We ran LAK on r²SCAN geometries on a Zn atom (bonded to 5 O at 1.98 to 2.29 Å) in amorphous In-Ga-Zn oxide (In:Ga:Zn = 1:1:2) (defect-free, quenched sample 1) (remark: such values missed their lab check; a learned potential made the glass; the sign means little, as η is near 1) and found that its quadrupole coupling C_Q of ⁶⁷Zn is -18.6 MHz.

When a Zn atom (bonded to 4 O at 1.94 to 2.14 Å) in amorphous In-Ga-Zn oxide (In:Ga:Zn = 1:1:4) (defect-free, quenched sample 2) is calculated with HSE06 on r²SCAN geometries (remark: such values missed their lab check; a learned potential made the glass), the quadrupole coupling C_Q of ⁶⁷Zn is 33.5 MHz.

We ran LAK on r²SCAN geometries on a Zn atom (bonded to 4 O; 1.63 Å from the defect) at an O vacancy (charge +2; the missing O was bonded to 2 Ga and 1 Zn; nearest metals Zn at 1.6 Å, Ga at 2.3 Å, Ga at 2.3 Å, Ga at 2.6 Å and Ga at 3.2 Å) in InGaZnO₄ in the amorphous phase (remark: such values missed their lab check; a learned potential made the glass) and found that its quadrupole coupling C_Q of ⁶⁷Zn is -30.1 MHz.

We ran LAK on r²SCAN geometries on a Zn atom (bonded to 4 O at 1.95 to 1.98 Å) in amorphous oxide of In and Zn in the atomic ratio 1:2 (defect-free, quenched sample 2) (remark: such values missed their lab check; a learned potential made the glass) and found that its quadrupole coupling C_Q of ⁶⁷Zn is 30.8 MHz.

We ran LAK on r²SCAN geometries on a Zn atom (bonded to 5 O at 1.93 to 2.40 Å) in amorphous oxide of Ga and Zn in the atomic ratio 1:1 (defect-free, quenched sample 1) (remark: such values missed their lab check; a learned potential made the glass; the sign means little, as η is near 1) and found that its quadrupole coupling C_Q of ⁶⁷Zn is 16.0 MHz.

We ran r²SCAN with semicore states on a Zn atom (bonded to 4 O at 1.87 to 2.12 Å) in amorphous 3:1:1 indium-gallium-zinc oxide (defect-free, quenched sample 3) (remark: such values missed their lab check; a learned potential made the glass) and found that its quadrupole coupling C_Q of ⁶⁷Zn is -32.2 MHz.

We ran HSE06 on r²SCAN geometries on a Zn atom (bonded to 4 O; 3.63 Å from the defect) at interstitial H (charge +1; as a hydroxyl; nearest metals Ga at 2.3 Å, In at 2.4 Å, Ga at 2.5 Å, Ga at 2.8 Å and In at 3.0 Å) in amorphous 2:1:1 indium-gallium-zinc oxide (remark: such values missed their lab check; a learned potential made the glass) and found that its quadrupole coupling C_Q of ⁶⁷Zn is -36.7 MHz.

We ran r²SCAN on a Zn atom (bonded to 4 O; 2.87 Å from the defect) at an O vacancy (charge +2; the missing O was bonded to 4 Zn; nearest metals Zn at 2.1 Å, Zn at 2.4 Å, Zn at 2.5 Å, Zn at 2.9 Å and Ga at 3.0 Å) in amorphous Ga-Zn oxide (Ga:Zn = 1:2) (remark: such values missed their lab check; a learned potential made the glass; includes a lasting rearrangement of the glass) and found that its quadrupole coupling C_Q of ⁶⁷Zn is 21.0 MHz and its field-gradient asymmetry η is 0.40.

We ran LAK on r²SCAN geometries on a Zn atom (bonded to 4 O at 1.92 to 2.02 Å) in amorphous 3:1:2 indium-gallium-zinc oxide (defect-free, quenched sample 3) (remark: such values missed their lab check; a learned potential made the glass) and found that its quadrupole coupling C_Q of ⁶⁷Zn is 19.9 MHz.

We ran LAK on r²SCAN geometries on a Zn atom (bonded to 3 O at 1.90 to 2.00 Å) in amorphous 2:2:1 indium-gallium-zinc oxide (defect-free, quenched sample 7) (remark: such values missed their lab check; a learned potential made the glass) and found that its quadrupole coupling C_Q of ⁶⁷Zn is 40.1 MHz.

When a Zn atom (bonded to 4 O and 1 H; to 4 O without the defect; 1.74 Å from the defect) at interstitial H (charge -1; as H on metal; nearest metals Zn at 1.7 Å, Zn at 1.7 Å, Zn at 2.9 Å, In at 2.9 Å and Zn at 3.1 Å) in amorphous oxide of In and Zn in the atomic ratio 1:3 is calculated with LAK on r²SCAN geometries (remark: such values missed their lab check; a learned potential made the glass; usually not the lowest form at this charge), the quadrupole coupling C_Q of ⁶⁷Zn is 24.9 MHz.

We ran LAK on r²SCAN geometries on a Zn atom (bonded to 4 O; to 5 O without the defect; 2.62 Å from the defect) at interstitial H (charge -1; as a hydroxyl; nearest metals Zn at 2.5 Å, Zn at 2.6 Å, Zn at 2.7 Å, In at 2.8 Å and Zn at 3.0 Å) in amorphous oxide of In and Zn in the atomic ratio 1:1 (remark: such values missed their lab check; a learned potential made the glass; it may ionize in a larger cell; metals trap two of the electrons, and in HSE06 such forms are almost never as stable as charge +1; includes a lasting rearrangement of the glass) and found that its quadrupole coupling C_Q of ⁶⁷Zn is 36.3 MHz.

When a Zn atom (bonded to 4 O; 3.45 Å from the defect) at an O vacancy (charge +2; the missing O was bonded to 3 In; nearest metals In at 2.2 Å, In at 2.4 Å, In at 2.6 Å, In at 3.2 Å and Zn at 3.3 Å) in amorphous In-Zn oxide (In:Zn = 2:1) is calculated with r²SCAN (remark: such values missed their lab check; a learned potential made the glass), the quadrupole coupling C_Q of ⁶⁷Zn is 26.7 MHz and the field-gradient asymmetry η is 0.63.

We ran r²SCAN on a Zn atom (bonded to 4 O at 1.94 to 2.07 Å) in amorphous 5:1:6 indium-gallium-zinc oxide (defect-free, quenched sample 4) (remark: such values missed their lab check; a learned potential made the glass) and found that its quadrupole coupling C_Q of ⁶⁷Zn is -23.8 MHz and its field-gradient asymmetry η is 0.43.

We ran LAK on r²SCAN geometries on a Zn atom (bonded to 4 O; 3.37 Å from the defect) at interstitial H (charge -1; as H on metal; nearest metals In at 1.9 Å, In at 2.2 Å, In at 2.5 Å, In at 2.6 Å and Zn at 3.2 Å) in amorphous 4:1:1 indium-gallium-zinc oxide (remark: such values missed their lab check; a learned potential made the glass; usually not the lowest form at this charge; includes a lasting rearrangement of the glass) and found that its quadrupole coupling C_Q of ⁶⁷Zn is -21.5 MHz.

We ran r²SCAN on a Zn atom (bonded to 4 O; 2.94 Å from the defect) at an O vacancy (charge +2; the missing O was bonded to 1 In and 2 Zn; nearest metals In at 2.3 Å, Zn at 2.6 Å, Zn at 2.9 Å, Zn at 2.9 Å and Zn at 3.1 Å) in amorphous 1:3:6 indium-gallium-zinc oxide (remark: such values missed their lab check; a learned potential made the glass) and found that its quadrupole coupling C_Q of ⁶⁷Zn is -15.5 MHz and its field-gradient asymmetry η is 0.54.

When a Zn atom (bonded to 4 O; 3.99 Å from the defect) at interstitial H (charge -1; as H on metal; nearest metals In at 1.8 Å, In at 2.5 Å, In at 2.9 Å, In at 3.2 Å and Zn at 3.3 Å) in amorphous 2:1:3 indium-gallium-zinc oxide is calculated with HSE06 on r²SCAN geometries (remark: such values missed their lab check; a learned potential made the glass; usually not the lowest form at this charge), the quadrupole coupling C_Q of ⁶⁷Zn is 25.2 MHz.

We ran HSE06 on r²SCAN geometries on a Zn atom (bonded to 5 O; 3.87 Å from the defect) at an O vacancy (charge +2; the missing O was bonded to 1 Ga and 2 Zn; nearest metals Zn at 2.3 Å, Zn at 2.6 Å, Zn at 2.7 Å, Zn at 2.7 Å and Ga at 3.1 Å) in amorphous oxide of Ga and Zn in the atomic ratio 1:5 (remark: such values missed their lab check; a learned potential made the glass; includes a lasting rearrangement of the glass) and found that its quadrupole coupling C_Q of ⁶⁷Zn is 16.0 MHz.

We ran LAK on r²SCAN geometries on a Zn atom (bonded to 5 O at 1.88 to 2.32 Å) in amorphous 1:2:1 indium-gallium-zinc oxide (defect-free, quenched sample 2) (remark: such values missed their lab check; a learned potential made the glass) and found that its quadrupole coupling C_Q of ⁶⁷Zn is -23.8 MHz.